At the GGA-PBEsol level, wurtzite AlN with 16.7% Y on the cation sublattice ((0001) film, +2% biaxial strain, one Al40Y8N48 SQS) (remark: the same calculation in r2SCAN+rVV10 missed its lab check) shows an optical permittivity perpendicular to c of 5.18 and an optical permittivity along c of 5.35. At the r²SCAN level, AlN (wurtzite), Mg content 8.33% and V content 4.17% of cation sites (zero stress, one Al42Mg4V2N48 special quasirandom structure (SQS)) (remark: the same calculation in r2SCAN+rVV10 missed its lab check) shows an optical permittivity perpendicular to c of 4.50 and an optical permittivity along c of 4.73. According to HSE, wurtzite AlN in which Ti replaces 4.17% of the cations and C replaces 4.17% of the anions (zero stress, one Al46Ti2C2N46 special quasirandom structure (SQS)) (remark: the same calculation in r2SCAN+rVV10 missed its lab check) has an optical permittivity perpendicular to c of 4.32 and an optical permittivity along c of 4.64. According to r2SCAN+rVV10, Al0.75Sc0.25N (wurtzite), Zn content 2.08% and Zr content 2.08% of cation sites (zero stress, one Al34Sc12ZrZnN48 special quasirandom structure (SQS)) (remark: this method missed its lab check) has an optical permittivity perpendicular to c of 4.91 and an optical permittivity along c of 5.12. At the DFT-LDA level, wurtzite AlN with Mg on 25% of the cation sites and Ta on 12.5% of the cation sites ((0001) film at +3% biaxial strain, one quasi-random Al30Mg12Ta6N48 cell) (remark: the same calculation in r2SCAN+rVV10 missed its lab check) shows an optical permittivity perpendicular to c of 5.21 and an optical permittivity along c of 5.74. At the DFT-LDA level, wurtzite Al0.75Sc0.25N with Ca on 8.33% of the cation sites and Hf on 8.33% of the cation sites (stress-free, one quasi-random Al28Sc12Hf4Ca4N48 cell) (remark: the same calculation in r2SCAN+rVV10 missed its lab check) shows an optical permittivity perpendicular to c of 5.57 and an optical permittivity along c of 5.90. At the HSE level, AlN (wurtzite), Be content 4.17% and Ge content 4.17% of cation sites (zero stress, one Al44Be2Ge2N48 special quasirandom structure (SQS)) (remark: the same calculation in r2SCAN+rVV10 missed its lab check) shows an optical permittivity perpendicular to c of 4.19 and an optical permittivity along c of 4.37. At the r²SCAN level, wurtzite Al0.75Sc0.25N doped with Hf (6.25% of cation sites), charge-compensated by cation vacancies (2.08% of cation sites) ((0001) film, 0% biaxial strain, one Al32Sc12Hf3N48 SQS) (remark: the same calculation in r2SCAN+rVV10 missed its lab check) shows an optical permittivity perpendicular to c of 4.96 and an optical permittivity along c of 5.26. According to r²SCAN, GaN (wurtzite), Mg content 16.7% and Ge content 16.7% of cation sites (zero stress, one Ga32Mg8Ge8N48 special quasirandom structure (SQS)) (remark: the same calculation in r2SCAN+rVV10 missed its lab check) has an optical permittivity perpendicular to c of 5.29 and an optical permittivity along c of 5.46. According to GGA-PBEsol, wurtzite Al0.83Sc0.17N with La on 4.17% of the cation sites (stress-free, one quasi-random Al38Sc8La2N48 cell) (remark: the same calculation in r2SCAN+rVV10 missed its lab check) has an optical permittivity perpendicular to c of 5.30 and an optical permittivity along c of 5.46. At the r2SCAN+rVV10 level, wurtzite AlN with 25% B on the cation sublattice, the B atoms occupying only every other basal plane (Al36B12N48 periodic cell, no epitaxial constraint, relaxed lattice) (remark: this method missed its lab check) shows an optical permittivity perpendicular to c of 4.42 and an optical permittivity along c of 4.51. At the DFT-LDA level, wurtzite GaN in which Be replaces 12.5% of the cations and 4.17% of the N sites are left vacant for charge compensation (zero stress, one Ga42Be6N46 special quasirandom structure (SQS)) (remark: the same calculation in r2SCAN+rVV10 missed its lab check) shows an optical permittivity perpendicular to c of 5.63 and an optical permittivity along c of 5.76. At the r²SCAN level, wurtzite Al0.67Sc0.33N with 8.33% Y on the cation sublattice ((0001) film, -3% biaxial strain, one Al28Sc16Y4N48 SQS) (remark: the same calculation in r2SCAN+rVV10 missed its lab check) shows an optical permittivity perpendicular to c of 5.19 and an optical permittivity along c of 5.32. According to GGA-PBEsol, wurtzite GaN with Li on 2.08% of the cation sites and Hf on 4.17% of the cation sites (stress-free, one quasi-random Ga45Hf2LiN48 cell) (remark: the same calculation in r2SCAN+rVV10 missed its lab check) has an optical permittivity perpendicular to c of 5.95 and an optical permittivity along c of 6.16. At the r2SCAN+rVV10 level, wurtzite AlN with 16.7% Sc on the cation sublattice ((0001) film, -2% biaxial strain, one Al40Sc8N48 SQS) (remark: this method missed its lab check) shows an optical permittivity perpendicular to c of 4.57 and an optical permittivity along c of 4.79. According to DFT-LDA, wurtzite GaN with 16.7% Sc on the cation sublattice ((0001) film, +1% biaxial strain, one Ga40Sc8N48 SQS) (remark: the same calculation in r2SCAN+rVV10 missed its lab check) has an optical permittivity perpendicular to c of 5.98 and an optical permittivity along c of 6.12.